HSEsol+SOC run on Ta8Rh2GaSn [P422] finished: computed band gap = 0.0 eV
r2SCAN+D3(BJ) run on Na2UO4 [#55], (100) facet, thickness t = 11.4 Å finished: computed band gap = 1.8 eV